Relaxed structures from a DFT study of interstitial B in Al4Sb3As (P-43m)

They can include metastable forms and reference structures, such as a clean host or a free molecule. Learned potentials proposed many of the starting structures, and made any amorphous part.

A periodic cell (Al24As6BSb18, charge +3), relaxed in r2SCAN+rVV10 with forces of up to 0.10 eV/Å left:
49
Lattice="-6.0351 -6.0351 6.0351 -6.0351 6.0351 6.0351 -6.0351 0 -12.0703" pbc="T T T"
Al -7.508 1.402 -7.528
As -6.07 -0.038 -6.088
Sb -9.069 2.983 -6.07
Sb -9.299 -3.254 -5.959
As -11.95 -5.92 -5.917
B -10.69 -4.66 -4.664
Al -7.522 -1.494 -4.697
Al -10.693 1.402 -4.664
Al -4.655 1.39 -4.571
Sb -11.996 -3.244 -3.253
Al -9.066 -3.049 -2.997
Sb -9.088 -0.048 -3.042
Sb -3.017 -0.005 -3.015
Sb -12.106 2.982 -3.046
Sb -6.097 3.019 -3.043
Al -10.745 -1.482 -1.48
Al -13.585 1.408 -1.493
Al -10.673 4.578 -1.513
Al -16.674 -1.42 -1.418
Al -4.608 -1.42 -1.44
Al -7.479 1.415 -1.441
As -12.152 -0.034 -0.052
Sb -9.079 3.031 -0.07
Sb -9.082 -3.059 -0.042
As -6.043 0.008 0.004
Al -10.633 1.399 1.345
Al -13.577 -1.463 1.405
Al -7.474 -1.436 1.417
Al -1.425 -1.417 1.424
Al -7.519 4.553 1.446
Al -4.604 1.44 1.494
Sb -15.315 0.094 2.787
Sb -6.061 -3.065 2.974
Sb -3.046 -0.076 3.036
Sb -9.099 -0.024 2.962
Sb -12.097 2.988 2.985
Sb -6.054 3.039 3.033
Al -7.538 1.454 4.526
Al -7.455 -4.593 4.624
Al -10.622 -1.498 4.553
Al -4.671 -1.485 4.595
Al -13.502 1.329 4.579
Sb -9.079 -3.062 6.033
As -12.07 -0.072 6.021
As -6.101 -0.008 5.971
Sb -9.053 3.042 5.999
Al -7.476 -1.479 7.409
Al -10.603 1.44 7.442
Sb -9.057 -0.07 9.013

A periodic cell (Al24As6BSb18, atomic moments summing to 0.5 μB), relaxed in r2SCAN+rVV10 with forces of up to 0.13 eV/Å left:
49
Lattice="-6.0351 -6.0351 6.0351 -6.0351 6.0351 6.0351 -6.0351 0 -12.0703" pbc="T T T"
Sb -9.093 0.05 -8.966
Al -7.317 1.524 -7.627
Al -10.65 -1.41 -7.408
Sb -8.952 3.035 -6.137
Sb -9.038 -2.991 -6.033
As -12.087 0.037 -5.965
As -6.045 0.034 -6.042
Al -7.48 -1.412 -4.579
Al -10.613 1.53 -4.6
Al -4.603 1.475 -4.587
Al -13.406 -1.541 -4.489
Sb -11.776 -3.147 -3.198
Sb -6.029 -2.986 -3.008
Sb -3.074 0.014 -2.986
Sb -9.033 0.072 -3.035
Sb -12.044 3.074 -3.023
Sb -14.993 -0.074 -2.9
Al -10.654 -1.434 -1.52
Al -7.458 1.505 -1.458
Al -4.611 -1.452 -1.385
Al -13.45 1.494 -1.388
Al -10.615 4.616 -1.42
B -15.102 -0.69 -0.588
Sb -9.073 -2.961 0.004
As -6.052 0.034 0.025
As -11.954 0.076 0.009
Sb -9.027 3.052 0.017
As -0.313 0.077 0.064
Al -16.108 0.72 0.762
Al -13.513 -1.308 1.374
Al -1.571 -1.455 1.548
Al -7.497 -1.422 1.468
Al -10.556 1.498 1.489
Al -4.582 1.457 1.468
Al -7.506 4.628 1.489
Sb -12.08 -2.956 2.982
Sb -6.071 3.007 3.038
Sb -6.065 -2.979 3.083
Sb -15.057 0.001 3.075
Sb -9.047 0.019 3.066
Al -7.64 -4.477 4.593
Al -10.68 -1.393 4.609
Al -13.525 1.515 4.613
Al -7.508 1.46 4.66
Al -4.94 4.678 4.718
Sb -9.119 -2.914 6.098
As -12.103 0.047 6.089
Sb -9.112 2.972 6.134
Al -10.668 1.41 7.623

A periodic cell (Al24As6BSb18, charge +2, atomic moments summing to 0.4 μB), relaxed in r2SCAN+rVV10:
49
Lattice="-6.0351 -6.0351 6.0351 -6.0351 6.0351 6.0351 -6.0351 0 -12.0703" pbc="T T T"
Al -7.492 1.409 -7.546
As -6.048 -0.008 -6.095
Sb -9.06 2.98 -6.078
Sb -9.293 -3.23 -5.95
As -11.955 -5.931 -5.925
B -10.699 -4.669 -4.671
Al -7.509 -1.476 -4.719
Al -10.682 1.414 -4.645
Al -4.64 1.419 -4.584
Sb -11.992 -3.236 -3.249
Al -9.063 -3.046 -3.007
Sb -9.092 -0.047 -3.045
Sb -3.025 -0.012 -3.024
Sb -12.121 2.984 -3.032
Sb -6.099 3.026 -3.048
Al -10.771 -1.473 -1.472
Al -13.602 1.42 -1.469
Al -7.492 1.419 -1.455
Al -10.67 4.59 -1.521
Al -16.672 -1.427 -1.42
Al -4.615 -1.431 -1.448
Sb -9.08 3.033 -0.07
Sb -9.086 -3.052 -0.048
As -12.155 -0.002 -0.031
As -6.046 0.009 -0.004
Al -13.585 -1.448 1.403
Al -7.483 -1.446 1.405
Al -1.43 -1.424 1.423
Al -10.64 1.42 1.366
Al -7.511 4.547 1.446
Al -4.599 1.432 1.489
Sb -15.307 0.092 2.796
Sb -6.07 -3.068 2.968
Sb -3.048 -0.083 3.041
Sb -9.096 -0.029 2.962
Sb -12.107 2.989 2.988
Sb -6.055 3.025 3.037
Al -7.535 1.44 4.535
Al -7.456 -4.613 4.613
Al -10.621 -1.505 4.558
Al -4.675 -1.5 4.593
Al -13.507 1.302 4.584
Sb -9.071 -3.071 6.025
As -12.053 -0.084 6.036
As -6.091 -0.009 5.984
Sb -9.059 3.033 6
Al -7.471 -1.492 7.412
Al -10.601 1.427 7.452
Sb -9.049 -0.075 9.015

A periodic cell (Al24As6BSb18, charge -3), relaxed in r2SCAN+rVV10 with forces of up to 0.19 eV/Å left:
49
Lattice="-6.0351 -6.0351 6.0351 -6.0351 6.0351 6.0351 -6.0351 0 -12.0703" pbc="T T T"
Sb -8.964 -0.034 -9.115
Al -7.484 1.447 -7.531
Al -10.508 -1.396 -7.429
Al -10.696 4.702 -7.07
As -6.094 -0.053 -6.14
As -12.004 0.02 -5.979
Sb -8.956 2.976 -5.991
Sb -9.071 -3.054 -5.907
B -11.712 5.731 -5.576
Al -4.778 1.55 -4.803
Al -10.733 -4.801 -4.616
Al -7.417 -1.49 -4.536
Al -13.496 -1.368 -4.483
Al -10.554 1.468 -4.521
Al -13.148 4.65 -4.532
Sb -3.189 0.186 -3.33
Sb -12.007 -3.015 -3.012
Sb -8.976 0.009 -2.978
Sb -5.853 -2.904 -2.885
Sb -12.008 2.92 -2.851
Sb -15.124 -0.047 -2.823
Al -10.61 -1.402 -1.432
Al -7.407 1.486 -1.428
Al -10.519 4.556 -1.409
Al -4.177 -1.273 -1.336
Al -13.51 1.429 -1.316
As -1.162 -0.245 -0.949
Sb -9.016 -2.934 0.004
As -5.908 0.07 -0.034
As -12.032 0 0.105
Sb -8.941 3.031 0.086
Al -7.382 -1.34 1.407
Al -13.521 -1.433 1.528
Al -10.579 1.495 1.516
Al -4.549 1.491 1.509
Al -7.405 4.661 1.577
Sb -5.94 -2.874 2.978
Sb -8.971 0.04 3.048
Sb -12.018 -2.953 3.054
Sb -15.033 0.078 3.096
Sb -5.916 3.1 3.147
Al -7.819 -4.197 4.224
Al -10.605 -1.328 4.646
Al -13.439 1.535 4.622
Al -7.411 1.493 4.645
Sb -9.081 -2.863 6.108
As -12.05 0.075 6.107
Sb -8.902 3.009 6.22
Al -10.538 1.424 7.574

A periodic cell (Al24As6BSb18, charge -2, atomic moments summing to 0.4 μB), relaxed in r2SCAN+rVV10 with forces of up to 0.12 eV/Å left:
49
Lattice="-6.0351 -6.0351 6.0351 -6.0351 6.0351 6.0351 -6.0351 0 -12.0703" pbc="T T T"
Sb -8.945 -0.051 -9.117
Al -7.472 1.448 -7.539
Al -10.527 -1.392 -7.437
Al -10.632 4.654 -7.086
As -6.076 -0.033 -6.125
As -12.02 0.033 -5.986
Sb -8.934 2.961 -5.966
Sb -9.06 -3.036 -5.94
B -11.632 5.759 -5.554
Al -4.736 1.517 -4.75
Al -10.651 -4.755 -4.591
Al -7.44 -1.459 -4.563
Al -13.125 4.621 -4.562
Al -13.483 -1.384 -4.494
Al -10.557 1.455 -4.523
Sb -3.197 0.132 -3.222
Sb -11.999 -3.018 -3.017
Sb -8.983 0.007 -2.972
Sb -5.948 -2.969 -2.947
Sb -11.992 2.929 -2.865
Sb -15.108 -0.034 -2.849
Al -10.609 -1.414 -1.429
Al -4.437 -1.377 -1.396
Al -7.433 1.507 -1.432
Al -10.525 4.573 -1.405
Al -13.501 1.434 -1.337
As -0.967 -0.175 -0.931
Sb -9.029 -2.946 0.026
As -5.967 0.082 -0.017
As -12.033 0.002 0.09
Sb -8.958 3.044 0.093
Al -7.424 -1.334 1.42
Al -13.503 -1.422 1.533
Al -10.572 1.474 1.503
Al -4.544 1.473 1.509
Al -7.415 4.652 1.58
Sb -5.949 -2.857 2.958
Sb -12.016 -2.96 3.053
Sb -8.994 0.042 3.074
Sb -15.015 0.071 3.116
Sb -5.906 3.093 3.139
Al -7.817 -4.164 4.218
Al -7.423 1.517 4.638
Al -10.626 -1.343 4.659
Al -13.459 1.515 4.662
Sb -9.089 -2.878 6.114
As -12.045 0.081 6.131
Sb -8.924 3.083 6.162
Al -10.522 1.469 7.561

A periodic cell (Al24As6BSb18, charge +1), relaxed in r2SCAN+rVV10 with forces of up to 0.23 eV/Å left:
49
Lattice="-6.0351 -6.0351 6.0351 -6.0351 6.0351 6.0351 -6.0351 0 -12.0703" pbc="T T T"
Sb -8.967 -0.021 -8.994
Al -7.482 1.476 -7.352
Al -10.589 4.561 -7.337
As -12.036 -6 -5.984
Sb -9.007 -2.985 -6.002
As -5.993 0.056 -5.967
Sb -9.015 3.042 -5.767
Al -11.201 0.797 -5.317
Al -10.592 -4.559 -4.533
Al -7.504 -1.319 -4.545
Al -4.538 1.501 -4.55
Al -13.396 4.56 -4.544
B -10.135 1.945 -4.062
Sb -6.06 -2.93 -2.982
Sb -2.99 0.008 -2.984
Sb -9.038 0.246 -2.976
Sb -11.832 3.043 -2.968
Sb -12.063 -2.993 -2.944
Sb -15.082 -0.015 -2.94
Al -10.613 -1.322 -1.465
Al -13.45 1.491 -1.47
Al -4.548 -1.44 -1.397
Al -7.386 1.49 -1.332
Al -10.543 4.676 -1.34
Sb -9.065 -2.955 -0.031
As -12.056 0.077 0.007
As -6.013 -0.041 0.074
Sb -8.992 3.057 0.065
Al -10.673 1.552 1.432
Al -7.509 -1.448 1.466
Al -13.414 -1.345 1.524
Al -4.589 1.361 1.523
Al -7.424 4.607 1.513
Sb -6.058 -3.127 2.93
Sb -9.167 0.014 2.94
Sb -12.038 -3.004 3.055
Sb -15.048 0.047 3.063
Sb -5.966 3.016 3.083
Al -4.531 -1.627 4.434
Al -7.634 1.497 4.452
Al -7.467 -4.596 4.627
Al -10.612 -1.447 4.61
Al -13.493 1.497 4.62
As -6.562 -0.546 5.526
As -12.063 -0.013 6.026
Sb -9.143 -3.119 6.055
Sb -9.013 3.012 6.111
Al -10.603 1.363 7.465
Al -7.637 -1.609 7.571

A periodic cell (Al24As6BSb18, atomic moments summing to 0.4 μB), relaxed in r2SCAN+rVV10:
49
Lattice="-6.0351 -6.0351 6.0351 -6.0351 6.0351 6.0351 -6.0351 0 -12.0703" pbc="T T T"
As -5.999 0.051 -11.771
Al -7.517 -1.433 -10.518
Al -7.573 1.488 -7.454
As -6.073 0.018 -6.062
Sb -9.207 3.111 -6.135
Sb -9.071 -3.018 -6.029
As -12.1 -0.026 -5.997
Al -4.578 1.445 -4.676
Al -7.51 -1.415 -4.609
Al -10.644 1.489 -4.608
Al -10.561 -4.512 -4.429
Sb -6.059 -2.993 -3.059
Sb -6.033 2.961 -3.064
Sb -12.112 -2.991 -2.952
Sb -3.082 -0.083 -3.032
Sb -9.097 0.011 -3.029
Sb -12.111 2.98 -2.968
Al -7.491 1.423 -1.47
Al -4.631 -1.503 -1.418
Al -10.646 -1.426 -1.424
Al -13.559 1.397 -1.428
Al -10.653 4.579 -1.439
Sb -9.018 -3.022 -0.041
As -12.085 0 0.036
As -6.046 -0.006 -0.004
Sb -9.041 3.017 -0.002
Al -7.379 4.675 1.24
Al -4.537 1.49 1.334
Al -13.567 -1.51 1.4
Al -7.469 -1.47 1.447
Al -10.627 1.454 1.462
Sb -6.026 -3.062 2.992
Sb -15.059 -0.052 3.049
Sb -9.056 -0.025 2.986
Sb -3.109 0.032 3.044
Sb -6.092 2.935 3.021
B -6.725 5.291 3.191
Al -7.206 -4.939 4.459
Al -10.558 -1.539 4.526
Al -13.494 1.442 4.525
Al -4.642 -1.465 4.601
Al -7.532 1.377 4.628
Sb -8.921 -3.143 5.866
As -11.955 0.039 5.878
Sb -9.014 3.046 6.042
Al -7.534 -1.521 7.456
Al -10.585 1.444 7.456
Sb -9.085 -0.042 9.035
Al -10.932 -1.207 10.552

A periodic cell (Al24As6BSb18, atomic moments summing to 0.5 μB), relaxed in r2SCAN+rVV10 with forces of up to 0.15 eV/Å left:
49
Lattice="-6.0351 -6.0351 6.0351 -6.0351 6.0351 6.0351 -6.0351 0 -12.0703" pbc="T T T"
Al -7.457 -1.407 -10.612
Sb -9.031 0.049 -9.049
Al -10.602 -1.397 -7.475
Al -7.475 1.5 -7.455
Sb -9.024 -3.017 -6.074
As -12.032 0.022 -5.997
As -5.994 0.033 -6.047
Sb -8.944 3.121 -5.955
Al -7.453 -1.438 -4.651
Al -10.619 -4.567 -4.626
Al -10.547 1.494 -4.613
Al -4.535 1.476 -4.606
Sb -12.086 -3.028 -3.074
Sb -5.987 -2.973 -3.005
Sb -15.07 -0.007 -3.009
Sb -8.987 0.014 -3.048
Sb -3.036 0.029 -2.965
Sb -12.011 3.056 -3.045
Al -10.555 -1.503 -1.562
Al -13.485 1.477 -1.523
Al -16.612 -1.439 -1.394
Al -4.566 -1.412 -1.356
Al -7.472 1.478 -1.433
Al -10.582 4.614 -1.444
As -12.024 -0.033 -0.203
Sb -8.976 -3.037 -0.072
As -6.038 0.045 0.035
Sb -9.058 3.034 0.046
Al -7.493 -1.44 1.433
Al -10.672 1.332 1.351
Al -4.544 1.513 1.428
Al -13.339 -1.276 1.511
Al -7.509 4.536 1.599
Sb -12.041 -3.012 3.017
Sb -15.073 0.055 3.007
Sb -9.019 0.063 3.035
B -11.907 0.566 3.042
Sb -6.06 -2.962 3.066
Sb -5.98 3 3.092
Al -10.813 -1.22 4.522
Al -7.52 -4.524 4.639
Al -13.373 1.306 4.638
Al -7.443 1.471 4.652
Sb -9.143 -2.884 5.946
As -6.039 -6.008 6.02
Sb -9.045 3.021 6.091
As -12.091 -0.018 6.287
Al -7.5 -1.445 7.443
Al -10.616 1.489 7.585

A periodic cell (Al24As6BSb18, charge -1), relaxed in r2SCAN+rVV10 with forces of up to 0.15 eV/Å left:
49
Lattice="-6.0351 -6.0351 6.0351 -6.0351 6.0351 6.0351 -6.0351 0 -12.0703" pbc="T T T"
Sb -8.875 0.172 -8.915
Al -6.728 1.929 -6.673
As -6.018 -0.431 -6.213
Sb -9.163 -3.082 -6.092
Sb -9.067 3.018 -6.062
Al -7.52 -1.628 -4.655
Al -4.784 1.003 -4.682
Al -10.629 1.402 -4.692
Al -10.619 -4.694 -4.581
Al -13.503 -1.521 -4.561
Sb -8.945 0.028 -3.166
Sb -12.091 2.969 -3.176
Sb -12.001 -3.059 -2.989
Sb -3.024 -0.036 -3.014
Sb -5.984 3.013 -2.863
Al -10.482 4.397 -1.675
Al -10.574 -1.32 -1.592
Al -4.61 -1.517 -1.454
Al -13.549 1.519 -1.533
Al -7.405 1.305 -1.442
As -12.033 0.135 -0.165
As -6.012 -0.101 0.049
Sb -8.998 2.929 -0.048
Sb -9.245 -2.915 0.061
B -11.511 -3.119 0.873
Al -13.156 -1.625 1.177
Al -10.655 1.458 1.425
Al -7.492 4.528 1.445
Al -7.52 -1.474 1.485
Al -1.54 -1.387 1.465
Al -4.53 1.33 1.51
Sb -14.936 -0.141 2.854
Sb -6.041 -3.024 3.016
Sb -9.078 0.021 3.017
Sb -6.027 2.968 3.005
Sb -12.155 2.939 3.077
Al -4.524 -1.387 4.472
Al -7.497 -4.566 4.592
Al -10.608 -1.382 4.649
Al -13.706 1.384 4.639
Al -7.481 1.434 4.609
Al -4.591 4.578 4.551
As -6.047 -0.082 5.995
Sb -9.069 2.993 6.046
As -6.076 6.003 6
Sb -9.09 -3.036 6.065
As -12.137 0.01 6.065
Al -10.655 1.432 7.481
Sb -9.055 -0.019 9.018

A periodic cell (Al24As6BSb18, charge -1), relaxed in r2SCAN+rVV10 with forces of up to 0.17 eV/Å left:
49
Lattice="-6.0351 -6.0351 6.0351 -6.0351 6.0351 6.0351 -6.0351 0 -12.0703" pbc="T T T"
Sb -9.008 -0.105 -9.05
Al -10.587 4.584 -7.34
Al -7.778 1.288 -7.134
Sb -9.089 -3.07 -6.052
As -12.062 -5.993 -5.993
As -5.99 0.033 -5.978
Sb -9.029 3.192 -5.661
Al -10.096 0.457 -5.58
Al -7.813 -1.112 -4.742
Al -4.566 1.503 -4.57
Al -13.432 4.529 -4.608
Al -10.666 -4.545 -4.48
Al -13.534 -1.566 -4.543
B -10.184 1.939 -4.102
Sb -6.225 -2.845 -3.082
Sb -11.888 2.975 -3.062
Sb -15.058 -0.049 -2.977
Sb -3.031 0.003 -2.982
Sb -12.21 -3.08 -2.839
Sb -9.076 0.353 -2.845
Al -4.627 -1.493 -1.455
Al -10.681 -1.339 -1.505
Al -13.457 1.459 -1.479
Al -10.619 4.612 -1.398
Al -7.357 1.518 -1.26
Sb -9.096 -2.928 -0.044
As -12.006 0.119 0.022
As -5.987 -0.046 0.094
Sb -9.007 3.094 0.085
Al -7.536 -1.44 1.462
Al -4.554 1.383 1.519
Al -10.676 1.606 1.501
Al -7.424 4.624 1.528
Al -13.38 -1.24 1.559
Sb -6.119 -3.162 2.896
Sb -9.124 0.046 2.99
Sb -12.048 -2.99 3.061
Sb -15.08 0.063 3.104
Sb -5.97 3.005 3.099
Al -4.631 -1.661 4.414
Al -7.508 -4.6 4.624
Al -10.595 -1.446 4.61
Al -7.511 1.404 4.55
Al -13.495 1.534 4.616
As -6.26 -0.357 5.751
As -12.063 -0.006 6.02
Sb -9.04 2.982 6.033
Sb -9.099 -3.066 6.075
Al -10.592 1.364 7.464

A periodic cell (Al24As6BSb18, charge -1), relaxed in r2SCAN+rVV10:
49
Lattice="-6.0351 -6.0351 6.0351 -6.0351 6.0351 6.0351 -6.0351 0 -12.0703" pbc="T T T"
As -6.011 0.058 -11.738
Al -7.537 -1.433 -10.502
Al -7.593 1.488 -7.449
As -6.061 0.029 -6.086
Sb -9.219 3.127 -6.135
Sb -9.07 -3.015 -6.027
As -12.104 -0.07 -5.953
Al -4.53 1.388 -4.658
Al -7.496 -1.392 -4.632
Al -10.645 1.485 -4.606
Al -10.571 -4.504 -4.42
Sb -6.04 -2.954 -3.089
Sb -6.012 2.941 -3.091
Sb -3.095 -0.162 -3.014
Sb -9.088 0.013 -3.028
Sb -12.112 2.978 -2.96
Sb -12.115 -2.99 -2.929
Al -7.484 1.435 -1.466
Al -4.643 -1.492 -1.382
Al -10.638 -1.421 -1.414
Al -13.567 1.387 -1.431
Al -10.628 4.565 -1.433
Sb -9.011 -3.031 -0.039
As -12.059 0.024 0.042
As -6.058 0.002 0.016
Sb -8.958 3.079 0.02
Al -7.248 4.814 1.189
Al -13.547 -1.512 1.393
Al -4.605 1.539 1.376
Al -7.463 -1.471 1.45
Al -10.574 1.493 1.455
Sb -6.061 -3.092 3.013
Sb -15.059 -0.053 3.029
Sb -9.03 -0.018 2.984
Sb -3.137 0.039 3.045
Sb -6.175 2.911 3.072
B -6.716 5.269 3.117
Al -7.214 -5.036 4.442
Al -10.534 -1.548 4.485
Al -13.498 1.486 4.453
Al -4.993 4.828 4.51
Al -4.658 -1.479 4.599
Al -7.519 1.348 4.686
As -11.91 0.112 5.731
Sb -8.942 -3.164 5.875
Sb -9.031 3.029 6.07
Al -7.564 -1.546 7.482
Al -10.627 1.408 7.463
Sb -9.119 -0.065 9.061

A periodic cell (Al24As6BSb18, atomic moments summing to 0.3 μB), relaxed in r2SCAN+rVV10 with forces of up to 0.19 eV/Å left:
49
Lattice="-6.0351 -6.0351 6.0351 -6.0351 6.0351 6.0351 -6.0351 0 -12.0703" pbc="T T T"
Sb -8.987 -0.048 -8.993
Al -7.549 1.474 -7.329
Al -10.596 4.566 -7.333
As -12.06 -6 -5.985
Sb -9.039 -3.009 -6.029
As -6.032 0.044 -5.982
Sb -9.012 3.094 -5.736
Al -10.495 0.46 -5.526
Al -7.606 -1.282 -4.573
Al -4.572 1.492 -4.563
Al -13.422 4.548 -4.561
Al -10.611 -4.561 -4.53
B -10.172 1.918 -4.118
Sb -6.112 -2.913 -3.009
Sb -3.016 0.012 -2.981
Sb -11.859 2.985 -3.046
Sb -12.091 -3 -2.938
Sb -15.089 -0.026 -2.944
Sb -9.031 0.305 -2.921
Al -10.628 -1.314 -1.48
Al -13.453 1.483 -1.488
Al -4.588 -1.449 -1.408
Al -10.615 4.633 -1.386
Al -7.368 1.517 -1.286
Sb -9.09 -2.946 -0.026
As -12.043 0.099 0.008
As -6.013 -0.039 0.099
Sb -9.015 3.085 0.067
Al -7.528 -1.448 1.481
Al -13.405 -1.306 1.533
Al -4.578 1.37 1.537
Al -10.667 1.563 1.455
Al -7.433 4.616 1.522
Sb -6.075 -3.127 2.932
Sb -9.147 0.039 2.974
Sb -12.042 -2.992 3.061
Sb -15.071 0.046 3.081
Sb -5.979 3.015 3.094
Al -4.606 -1.598 4.468
Al -7.589 1.476 4.515
Al -7.488 -4.587 4.627
Al -10.602 -1.444 4.617
Al -13.51 1.508 4.625
As -6.483 -0.429 5.652
As -12.072 -0.009 6.027
Sb -9.132 -3.101 6.076
Sb -9.044 3.013 6.09
Al -7.6 -1.569 7.548
Al -10.612 1.367 7.473

A periodic cell (Al24As6BSb18, charge +1), relaxed in r2SCAN+rVV10 with forces of up to 0.13 eV/Å left:
49
Lattice="-6.0351 -6.0351 6.0351 -6.0351 6.0351 6.0351 -6.0351 0 -12.0703" pbc="T T T"
Al -7.602 1.473 -7.552
Al -10.632 4.535 -7.444
Sb -9.173 -3.068 -6.093
As -6.229 -0.069 -6.133
Sb -9.004 3.038 -5.955
Al -10.643 -4.666 -4.59
Al -7.639 -1.495 -4.629
Al -10.637 1.455 -4.597
Al -5.273 1.504 -4.519
Sb -12.1 -3.023 -3.068
Sb -6.12 -3.026 -3.065
Sb -3.209 0.001 -3.072
Sb -9.002 0.094 -3.015
Sb -12.127 2.969 -2.989
Al -7.199 1.751 -1.793
Al -10.698 -1.333 -1.509
Al -10.646 4.575 -1.457
Al -4.708 -1.464 -1.442
Al -13.595 1.384 -1.44
As -6.095 0.137 -0.153
Sb -9.224 -3.011 -0.058
Sb -9.007 2.974 -0.114
As -12.159 -0.058 0.036
Al -7.524 -1.302 1.269
Al -10.682 1.464 1.334
Al -4.692 1.451 1.409
Al -7.605 4.584 1.437
Al -13.227 -1.706 1.672
Sb -9.515 -3.01 2.928
B -11.991 -3.007 2.968
Sb -6.149 -3.004 2.951
Sb -15.059 -0.121 2.964
Sb -9.216 0.005 3.016
Sb -3.11 -0.001 2.953
Sb -6.123 3.022 3.023
Al -11.252 -1.561 4.49
Al -4.671 -1.448 4.542
Al -13.644 1.438 4.548
Al -7.522 -4.678 4.638
Al -7.55 1.414 4.596
Sb -9.21 -2.962 5.985
As -6.068 0.011 6.011
Sb -9.133 3.009 6.01
As -12.248 0.045 6.056
As -6.071 5.956 6.064
Al -7.519 -1.431 7.421
Al -10.682 1.43 7.465
Al -7.542 4.53 7.503
Sb -9.127 -0.047 9.021

A periodic cell (Al24As6BSb18, charge -1), relaxed in r2SCAN+rVV10 with forces of up to 0.34 eV/Å left:
49
Lattice="-6.0351 -6.0351 6.0351 -6.0351 6.0351 6.0351 -6.0351 0 -12.0703" pbc="T T T"
Al -7.5 -1.406 -10.575
Al -7.514 1.513 -7.561
Al -10.636 -1.507 -7.396
As -5.977 0.143 -6.216
Sb -9.06 3.078 -6.057
As -12.104 -5.963 -5.977
Sb -8.901 -2.883 -5.932
Al -10.557 -4.486 -4.61
Al -10.623 1.51 -4.605
Al -7.121 -1.169 -4.46
Sb -3.221 -0.079 -3.152
Sb -12.083 -2.967 -3.067
Sb -9.082 0.004 -3.083
B -5.481 -0.791 -2.956
Sb -15.104 0.036 -2.993
Sb -6.025 2.993 -3.037
Sb -12.064 3.053 -3.005
Al -6.781 0.656 -1.953
Al -10.625 -1.412 -1.495
Al -16.706 -1.357 -1.396
Al -13.533 1.496 -1.418
Al -10.539 4.595 -1.437
Al -4.839 -1.384 -1.039
Sb -8.873 2.882 -0.289
Sb -8.971 -2.9 -0.054
As -12.057 0.005 -0.02
As -6.112 0.117 0.4
Al -10.602 -4.475 1.307
Al -10.488 1.499 1.267
Al -7.62 4.505 1.359
Al -13.505 -1.425 1.455
Al -7.549 -1.447 1.633
Al -4.601 1.591 1.652
Sb -11.962 2.907 2.949
Sb -15.052 0.063 3.009
Sb -6.13 -3.103 3.136
Sb -9.162 0.032 3.068
Sb -3.081 -0.005 3.073
Sb -6.134 3.144 3.108
Al -7.671 -4.697 4.63
Al -10.713 -1.437 4.626
Al -13.465 1.484 4.617
Al -7.537 1.462 4.591
As -6.058 0.048 6.033
Sb -9.118 -2.99 6.074
As -12.122 -0.002 6.105
Sb -9.087 3.044 6.082
Al -7.504 -1.391 7.47
Al -10.676 1.463 7.536

A periodic cell (Al24As6BSb18, charge -1), relaxed in r2SCAN+rVV10:
49
Lattice="-6.0351 -6.0351 6.0351 -6.0351 6.0351 6.0351 -6.0351 0 -12.0703" pbc="T T T"
Al -10.599 4.554 -7.443
Al -10.456 -1.22 -7.094
Al -8.003 0.587 -6.737
As -5.614 0.141 -6.077
Sb -9.068 2.94 -5.984
As -12.071 5.971 -5.984
Sb -9.162 -3.206 -5.881
B -8.922 -0.928 -5.45
Al -7.012 -1.378 -4.799
Al -13.473 -1.471 -4.477
Al -10.793 1.57 -4.506
Al -10.817 -4.608 -4.399
Sb -9.207 -0.123 -3.228
Sb -15.094 0.012 -2.959
Sb -2.916 -0.01 -3.031
Sb -12.165 3.113 -2.872
Sb -12.354 -3.191 -2.796
Al -10.677 -1.585 -1.555
Al -7.448 1.292 -1.644
Al -4.538 -1.433 -1.476
Al -10.458 4.566 -1.478
Al -13.513 1.434 -1.343
Sb -8.897 -2.913 -0.062
Sb -8.954 2.891 -0.1
As -11.998 -0.058 -0.045
As -5.981 0.018 -0.043
Al -13.464 -1.487 1.387
Al -10.565 1.401 1.396
Al -4.566 1.479 1.445
Al -7.444 4.535 1.39
Al -10.372 -4.448 1.469
Al -1.503 -1.464 1.465
Al -7.341 -1.447 1.472
Sb -15.022 -0.02 2.947
Sb -12.008 -3.025 2.991
Sb -9.026 -0.041 2.983
Sb -3.061 -0.03 3.004
Sb -12.002 2.989 2.982
Sb -6.033 3.01 3.033
Sb -5.914 -2.903 3.18
Al -7.397 -4.588 4.598
Al -10.578 -1.459 4.608
Al -13.487 1.42 4.559
Al -7.551 1.459 4.573
As -12.029 0.008 6.042
Sb -9.093 3.001 6.044
Sb -8.997 -3.014 6.056
As -6.182 0.111 6.118
Al -10.655 1.49 7.578

A periodic cell (Al24As6BSb18, charge +1), relaxed in r2SCAN+rVV10:
49
Lattice="-6.0351 -6.0351 6.0351 -6.0351 6.0351 6.0351 -6.0351 0 -12.0703" pbc="T T T"
Al -7.477 1.421 -7.566
As -6.027 0.033 -6.103
Sb -9.052 2.98 -6.086
As -11.971 -5.962 -5.944
Sb -9.285 -3.211 -5.934
B -10.717 -4.687 -4.689
Al -7.492 -1.455 -4.744
Al -10.669 1.425 -4.63
Al -4.621 1.45 -4.595
Sb -11.974 -3.224 -3.24
Sb -6.103 3.034 -3.054
Al -9.067 -3.039 -3.021
Sb -6.085 -3.04 -3.044
Sb -9.092 -0.047 -3.049
Sb -3.031 -0.02 -3.031
Sb -12.13 2.984 -3.019
Al -10.788 -1.459 -1.455
Al -4.625 -1.441 -1.458
Al -7.505 1.425 -1.469
Al -10.669 4.611 -1.527
Al -13.617 1.434 -1.444
Sb -9.082 -3.044 -0.053
Sb -9.085 3.038 -0.072
As -12.161 0.033 -0.007
As -6.051 0.009 -0.013
Al -7.487 -1.456 1.401
Al -13.596 -1.427 1.405
Al -10.648 1.444 1.389
Al -7.504 4.539 1.444
Al -4.596 1.42 1.48
Sb -15.305 0.099 2.803
Sb -6.07 -3.074 2.969
Sb -3.048 -0.09 3.041
Sb -9.095 -0.033 2.965
Sb -6.055 3.007 3.033
Al -7.534 1.427 4.543
Al -7.458 -4.64 4.602
Al -10.62 -1.515 4.567
Al -4.672 -1.512 4.6
Al -13.511 1.285 4.587
Al -4.607 4.594 4.607
Sb -9.057 -3.081 6.021
As -6.084 -0.008 5.993
Sb -9.073 3.019 6
As -12.039 -0.1 6.051
Al -7.459 -1.505 7.42
Al -10.6 1.403 7.462
Al -7.474 4.594 7.451
Sb -9.04 -0.082 9.023
